Calculated properties

1. ordered In0.8Al0.2P (I-4, #82), substitutional As impurity at the P site (next to 4 In), sublattice concentration 1/15: DFT (PBEsol) substitution energy 0.08 eV
2. MnSe (R-3m, #166), substitutional Sb impurity at the Mn site, sublattice concentration 1/14: r2SCAN meta-GGA (remark: doubtful: it includes the strain energy of another functional's geometry) substitution energy 3.20 eV
3. CuPt-type In0.5Ga0.5As, substitutional Cd impurity at the Ga site, sublattice concentration 1/7: AM05 (remark: doubtful: it includes the strain energy of another functional's geometry) substitution energy 0.85 eV
4. Pb3S2Se (P-3m1), As substituting for Se, 1 in 4: MACE-MPA-0 (machine-learned potential) substitution energy 1.50 eV
5. In2B2AsP3 (Pm, #6), substitutional Zn impurity at the In site (next to 1 As and 3 P), sublattice concentration 1/8: PET-MAD-S 1.6 (machine-learned potential) substitution energy -0.48 eV
6. In3Al2AsSb4 (Cm), Pb substituting for In (site 2 of 3), 1 in 9: DFT (PBE) (remark: doubtful) substitution energy 0.75 eV
7. MgSc4CdAl2 (R-3m, #166), substitutional In impurity at the Mg site, sublattice concentration 1/4: PET-MAD-S 1.6 (machine-learned potential) substitution energy -0.76 eV
8. NaLiHg (P-6m2, #187), substitutional In impurity at the Li site, sublattice concentration 1/12: DFT (PBEsol) (remark: doubtful: it includes the strain energy of another functional's geometry) substitution energy -0.15 eV